Calculated properties

compound & space group & system & theory & result \\
\hline
NaMgPdAgSb$_2$ & R3m & - & r2SCAN+rVV10 & smallest principal plasma frequency ħω_p 4.81 eV; second-largest principal plasma energy ħω_p as a fraction of the largest 1; flat-surface solar absorptance 38 %; light transmittance τ$_v$ of a layer of thickness 10 nm under daylight illumination 86 %; −ε$_1$/ε$_2$ at 633 nm 1.85; power reflection coefficient at 633 nm 67 % \\
Tl$_2$GeS$_4$ & P2$_1$/c & - & DD-r2SCANH with spin-orbit coupling & offset of the lowest direct gap above the band gap computed with DD-r²SCANH 0.11 eV \\
Ir$_2$Al$_3$ & Immm & - & DFT-r2SCAN & crystal density 11.16 g cm⁻³; cohesive energy 5.90 eV atom⁻¹; DOS(E$_F$) 0.233 per eV per atom \\
ZnGaNbWMoO$_8$ & Cc & - & DFT-r2SCAN & E$_f$ -2.2 eV atom⁻¹ \\
half-Heusler NbIrGe & F$\bar{4}$3m & temperature: 300, grain: 20, mass of: Nb, mass: 50.9 & Boltzmann equation in r2SCAN+rVV10, with Nb's mass set to 50.9 & orientationally averaged lattice thermal conductivity κ$_{lat}$ with boundary scattering in 20 nm grains and the mass of one element changed (r²SCAN-BTE, T = 300 K) 6.86 W/(m·K) \\
CsRb$_2$TlRe$_4$Te$_{10}$ & R3 & - & DFT-HSE06 & calculated energy band gap 1.6 eV \\
AgCuSb2Se4 & C2/c & - & DFT-HSE06 & calculated direct gap E$_g$^dir 1.65 eV \\
PaSiTe & I4/mmm & - & r2SCAN+rVV10 & mean atomic volume 24 Å3/atom \\
K$_4$ZnBi$_2$ & R$\bar{3}$m & temperature: 300 & derived from AMSET without the carriers' screening of phonons (r2SCAN's bands fitted to HSE06's, with spin-orbit coupling), and from the phonons' Boltzmann equation (r2SCAN+rVV10) & dimensionless figure of merit at 600 K, optimized over hole concentration, with the phonon thermal conductivity scaled from 300 K 0.25 \\
B22P3SeS3 & P-3m1 & - & DFT-r2SCAN & crystal density 2.72 g cm⁻³; E$_{hull}$ (compound itself excluded from the hull) 11 meV/atom; cohesive energy 5.78 eV atom⁻¹ \\
AlHf$_6$N$_4$ & R$\bar{3}$m & - & DFT-PBEsol & mean atomic volume 14 Å3/atom \\
(010) TiTaO$_4$ surface & Cmm2 & - & DFT-r2SCAN & WF 4.2 eV \\
Ba$_2$CaBi$_2$ & Pnma & - & r2SCAN+rVV10 & mean atomic volume 40 Å3/atom \\
Co$_2$Be$_9$Si & P$\bar{4}$m2 & - & Meep, on r2SCAN with the gap of HSE06 & WGP extinction ratio at 365 nm 50.4 dB; transmission of the wire grid at 365 nm 59 % \\
CaGeP2S6 & P1 & - & DFT-r2SCAN & r2SCAN high-frequency relative permittivity 5.29 \\
Au$_2$InSb & Pm & - & DFT-r2SCAN & crystal density 11.85 g cm⁻³; E$_{hull}$ (compound itself excluded from the hull) 43 meV/atom; cohesive energy 3.07 eV atom⁻¹; DOS(E$_F$) 0.39 per eV per atom \\